First-principles data

Within r²SCAN+rVV10, tetragonal CeCs₂Se₂Cl₂ (I4/mmm) is found to have an energy spacing of the two uppermost valence bands of 1.22 eV.
Within r2SCAN, Sc3Mg3Pd2Au (P-62m) is found to have an imaginary part of the dielectric constant due to interband transitions at 3 eV of 7.1 and an imaginary part of the dielectric constant due to interband transitions at 5 eV of 4.6.